{"formula": "alpha-GaN", "case": "As at the N position neighboring Mn at the Ga position, charge 0, spin 2, about C3v symmetry, nucleus: Mn with 3 N at 1.99 to 2.00 Å and 1 As at 2.31 Å, part of the defect and with the most spin", "xc": "r2SCAN on HSE06 geometries", "remark": "not checked against measurements", "⁵⁵Mn NQCC (eQV_zz/h) [MHz]": 124}